Simulation summary

HISS gives N substituting for O near the a-SiO2/a-InGaZnO4 interface (at a depth of 3.0 Å in amorphous InGaZnO4 from interface 1) (remark: one site in one model; the glass itself may hold the carrier; includes a wider rearrangement of the stack; an unsure charge correction; the same calculation in HSE06 missed its lab check) a transition level above valence band of amorphous InGaZnO4 (+5/-1) of 2.82 eV.